DFT results

| Formula | System | Functional | Remark | Charge state stable throughout the band gap of amorphous InGaZn4O7 [e] |
|---|---|---|---|---|
| near-interface Al_Zn plus H in an a-Al2O3/a-InGaZn4O7 stack | at a depth of 0.1 Å in amorphous InGaZn4O7 from interface 1 | HISS | one site in one model; shallow levels aren't counted; the passivant doesn't stay bonded at the defect; its depth differs with its charge | 2 |